Simulation summary

With PBE0-D3(BJ)//ωB97X-D3(BJ), we obtain for the gas-phase reaction Ru(C2H5)Cp(CO)2 + cyclo[OSiH2OSiH2] → Ru(OSiH2OSiH2CH2CH3)Cp(CO)2 (second reactant: a molecular model of a siloxane ring of two Si; surface modeled: silica) (remark: not checked against measurements; part of the path wasn't followed, so the barrier may be higher) a ΔH‡(298 K) relative to separated reactants on the singlet surface of 180.2 kJ/mol.